DFT results

Task: estimate the LDA result for Hg3BeS4 in R3m.
Answer: calculated VBM–CBM gap 0.0 eV

Q: What does MACE-MPA-0 (machine-learned potential) give for Mn5Pt2PdNi2 in P4/mmm, No. 123?
A: The B0 is 170 GPa.

Task: estimate the LDA result for Hf2FeIn in P4/mmm, No. 123.
Answer: heat of formation -0.3 eV atom⁻¹

Task: estimate the LDA result for AgInSe2 in R-3m, No. 166 (shear strain of +1.2% between the [0001] and [11-20] directions).
Answer: electronic density of states near the Fermi level (within about 0.2 eV) 0.322 states/eV per atom and average Fermi velocity 4.006 10⁵ m/s

Q: What does r²SCAN give for BaCaCu8P4 in C2/m, No. 12 ((100)-plane biaxial strain: +0.75%)?
A: The longest Ba bond length in the first coordination shell is 3.549 angstrom and the perpendicular strain ε⊥ along the (100) normal is -0.400 %.

Q: What does HSE12s give for AgPtB in P-3m1 (-2% uniaxial strain along [11-20])?
A: The calculated VBM–CBM gap is 0.0 eV.

Task: estimate the HSE06 result for BaCa2Cd in Cmcm.
Answer: heat of formation -0.2 eV atom⁻¹

Q: What does EAM (force field) give for FeCo9Pd2 in P3m1 (on the lattice of FeCo9Ni2)?
A: The G_Hill is 68.40 GPa, the Young's modulus E in the Hill approximation is 187.3 GPa, the C11 is 338.3 GPa, the C12 is 222.3 GPa, the C13 is 156.4 GPa and the C33 is 395.8 GPa.

Task: estimate the PBEsol result for CrMn2Pt in Fm-3m, No. 225 (remark: doubtful).
Answer: heat of formation 0.0 eV atom⁻¹

Q: What does r²SCAN give for SrPdGe3 in I4mm?
A: The mean atomic volume is 21 Å3/atom.

Q: What does PBEsol give for Mg3Ag4Al in I4/mmm, No. 139 (remark: without LO-TO splitting)?
A: The maximum zone-center phonon frequency (no LO-TO splitting) is 262 1/cm.

Q: What does GFN1-xTB (tight binding) give for InAl4As4Sb in I-4m2, No. 119?
A: The mean atomic volume is 23 Å3/atom.

Q: What does HSE06 give for Nb3VAu2 in P1, No. 1?
A: The electronic density of states near the Fermi level (within about 0.4 eV) is 0.520 states/eV per atom.

Task: estimate the PBEsol result for Ga5AsSb4 in I-4.
Answer: C44 40.18 GPa, isotropic Poisson ratio (VRH) 0.252, empirically estimated Vickers hardness 4.834 GPa, longitudinal sound velocity vl (polycrystalline) 4.169 km s⁻¹, isotropic aggregate VS 2.402 km s⁻¹ and ΘD (elastic) 263.9 K

Task: estimate the MS1 result for BaMoAsO6 in P-31c.
Answer: magnetization M 0.1 μB per atom

Task: estimate the PBEsol result for ordered Mg0.5Cd0.5B2 in Pmma, No. 51.
Answer: reflectivity at 589 nm 65.34 %, index of refraction n for 589 nm light 1.180, optical constant k at λ = 589 nm 2.978, index of refraction n for 193 nm light 3.298 and optical constant k at λ = 193 nm 1.596

Task: estimate the PET-OMAD-S (machine-learned potential) result for MgCdHg2Se4 in P3m1, No. 156 ((0001) biaxial strain, ε∥ = -3%, ε⊥ = 0).
Answer: energy relative to the unstrained structure 18.44 meV per atom and mean in-plane stress σ∥ (positive = tensile) -3.751 GPa

Task: estimate the PBEsol result for AuAg4CuSn4 in Pm, No. 6 ((001) biaxial strain, ε∥ = +2%, ε⊥ = 0).
Answer: nearest-neighbor distance averaged over all atoms 2.795 angstrom, minimum first-shell distance around Au 2.772 angstrom and longest Au bond length in the first coordination shell 3.182 angstrom

Q: What does PBEsol give for Mo5Ge3 in I4/mcm (+2.25% shear strain between [100] and [001])?
A: The electronic density of states near the Fermi level (within about 0.4 eV) is 0.673 states/eV per atom, the energy relative to the unstrained structure is 2.167 meV per atom and the shear stress is 2.109 GPa.

Q: What does MACE-MPA-0 (machine-learned potential) give for SrPdBi2O6 in R3, No. 146 (remark: doubtful: the cell is unstable against strain in DFT)?
A: The B0 is 93 GPa.

Task: estimate the r²SCAN result for Ga5AlP3As3 in P3m1, No. 156.
Answer: electron band mass 0.13 mₑ

Q: What does PBEsol give for Mo5Cr in C2/m, No. 12 (uniaxial strain ε = -1% along [010])?
A: The electronic density of states near the Fermi level (within about 0.2 eV) is 0.650 states/eV per atom, the energy relative to the unstrained structure is 2.003 meV per atom and the σ (uniaxial, tension positive) is -4.148 GPa.

Task: estimate the LDA result for Fe3TlCd2 in P4/mmm, No. 123.
Answer: heat of formation 0.5 eV atom⁻¹

Task: estimate the MACE-MPA-0 (machine-learned potential) result for WPd5Te in P4/mmm, No. 123.
Answer: G_Hill 49.67 GPa, Young's modulus E in the Hill approximation 132.0 GPa, C11 184.6 GPa, C12 105.9 GPa, C13 102.1 GPa and C33 167.0 GPa